With PBEsol, we obtain for a sheet of GeSb2SeTe3 (remark: doubtful) a conduction band minimum below the vacuum level of 4.78 eV.

With HSE06, we obtain for a sheet of Sc2SeTe2 a conduction band minimum below the vacuum level of 4.66 eV.

With HSE06@PBE, we obtain for a sheet of HSnPO3 (+0.75% uniaxial strain in its plane, at right angles to a shortest lattice vector) a conduction band minimum below the vacuum level of 1.63 eV.

Calculations on a sheet of HfZrSe4 with PBEsol yield a conduction band minimum below the vacuum level of 5.16 eV.

Calculations on a sheet of AlBSb2 with PBE+D3 yield a conduction band minimum below the vacuum level of 4.22 eV.

Calculations on a sheet of GeBi2Te4 (+2% biaxial strain in its plane) with vdW-DF-cx (remark: doubtful) yield a conduction band minimum below the vacuum level of 5.23 eV.

Calculations on a sheet of Bi2S3 with LAK yield a conduction band minimum below the vacuum level of 5.17 eV.

With PBEsol, we obtain for a sheet of SbOBr (on the lattice of VOBr) a conduction band minimum below the vacuum level of 5.10 eV.

Calculations on a sheet of ordered GeS0.5Se0.5 (+0.5% biaxial strain in its plane) with rev-vdW-DF2 yield a conduction band minimum below the vacuum level of 3.49 eV.

With WC, we obtain for a sheet of CrSBr (-2.4% uniaxial strain in its plane, at right angles to a shortest lattice vector) a conduction band minimum below the vacuum level of 5.29 eV.

With PBEsol, we obtain for a sheet of ordered Sb2S1.5Se1.5 (+1% biaxial strain in its plane) (remark: doubtful) a conduction band minimum below the vacuum level of 4.62 eV.

Calculations on a sheet of ordered W0.5Mo0.5Te2 with PBE0@PBE yield a conduction band minimum below the vacuum level of 2.94 eV.